Computed values

When a C atom (in C9H17N2Zr; bonded to H, 2 C and Zr; one of 5 alike) of reacted ZrCp(NMe2)3 (split into C9H17FN2Zr (with F from the slab, with no bond to the surface) and C2H6N (on Si)) on α-cristobalite SiO2(101) with 4.9 F per nm² (coverage 0.61 per nm²) is calculated with r²SCAN ΔSCF on r²SCAN+rVV10 geometries (remark: its lab check passed, but had no case like this; other products may be lower), the C 1s core-level binding energy (CLBE, from the surface's pre-adsorption vacuum level, aligned to one measured peak) is 290.26 eV.